Calculated properties

Q: What does r2SCAN+D3(BJ) give for Kr (space group Fm-3m, #225)?
A: The effective mass of electrons is 0.47 mₑ.
Experimentally, Kr (solid, Fm-3m) has an electron mass of 0.5 m_e (from Wannier series of methyl iodide impurity, impurity absorption spectra).

Q: What does SCAN give for BaCaZr2O6 (space group Amm2)?
A: The effective mass of electrons is 0.74 mₑ.

Task: estimate the r2SCAN-L result for SbNO (space group I212121, #24).
Answer: effective mass of electrons 0.46 mₑ

Q: What does HSE06+D3(BJ) give for Mg2TeCl2 (space group P-3m1, #164)?
A: The effective mass of electrons is 0.38 mₑ.

Task: estimate the PBEsol+D3(BJ) result for NaCdI3 (space group R-3, #148) ((0001)-plane biaxial strain: +2%).
Answer: effective mass of electrons 0.26 mₑ

Q: What does mBEEF give for Ga2Al2BAs5 (space group R3m, #160)?
A: The effective mass of electrons is 0.12 mₑ.

Q: What does DFT-PBEsol give for LiBaTeF (space group P4/nmm)?
A: The effective mass of electrons is 0.48 mₑ.

Task: estimate the vdW-DF-cx result for CaGeTe2 (space group P4/mmm, #123).
Answer: effective mass of electrons 0.10 mₑ